{"compound": "H2N–Si(O)–O–Si(O)–OH dimers at +0.5% strain", "method": "VASP (PBE, half hole)", "ΔBE(O 1s) [eV]": -0.01, "Si 2p binding energy shift of the right atom [eV]": 1.96}
{"compound": "H2N–Si–CH2–Si(NH)(O)–F dimers at +1.5% strain", "method": "r2SCAN ΔSCF with a full core hole", "ΔBE(O 1s) [eV]": -0.94, "Si 2p binding energy shift of the right atom [eV]": 2.96}
{"compound": "+1%-strained surface with H3C–Si(O)(O)–Si–OCH3 dimers", "method": "r2SCAN ΔSCF with a full core hole", "ΔBE(O 1s) [eV]": -0.03, "Si 2p binding energy shift of the left atom [eV]": 2.13}